Computed values

Task: estimate the r²SCAN result for NaCuZnSnSe₄ [I4̄].
Answer: softest optical mode frequency at q = 0 (negative if unstable) 49.27 cm-1

Q: What does LAK give for Ca₃Zn₂P₄ [C2/m] (remark: doubtful: it includes the strain energy of another functional's geometry)?
A: The ΔEf is -1.0 eV per atom.

Task: estimate the HSE result for ScRhPdCd [F4̄3m] (remark: without LO-TO splitting).
Answer: highest phonon wavenumber at q = 0 (without LO–TO splitting) 210 cm-1

Q: What does mBEEF give for W2V2Si3Ge [Pm]?
A: The calculated energy gap is 0.0 eV.

Task: estimate the PET-OMAD-S (machine-learned potential) result for Na₈Se₃S [Pm3̄m].
Answer: Voigt–Reuss–Hill shear modulus 14.77 GPa, Hill-averaged Young's modulus 37.32 GPa, highest zone-center phonon frequency of the computed cell 223.8 cm-1, excess enthalpy over a mechanical mixture of Fm3̄m Na₂S and Fm3̄m Na₂Se 2.740 meV/atom, Hill-averaged Poisson ratio 0.264 and longitudinal acoustic velocity (polycrystalline average) 4.303 km/s

Q: What does GGA-PBEsol give for Cs3RbS2 [P-4m2]?
A: The softest optical mode frequency at q = 0 (negative if unstable) is 37.96 cm-1, the direction-averaged optical dielectric constant is 3.560, the n_avg (long-wavelength limit, mean over directions) is 1.887 and the double refraction (ne − no) is -0.001.

Q: What does GGA-PBEsol give for MgSe [R3m] (remark: without LO-TO splitting)?
A: The highest phonon wavenumber at q = 0 (without LO–TO splitting) is 308 cm-1.

Q: What does GGA-PBEsol give for LaIrZn [P6̄m2]?
A: The softest optical mode frequency at q = 0 (negative if unstable) is 69.41 cm-1.